Simulation summary

TM run on trigonal Au-Cu-Al compound Au2CuAl3 (space group P-3m1, trigonal) finished: average volume per atom = 15 Å3/atom
PBEsol run on tetragonal Ag-La-Y compound AgLa3Y2 (space group P4/mmm, tetragonal) (remark: without LO-TO splitting) finished: ω_max(Γ) = 112 cm-1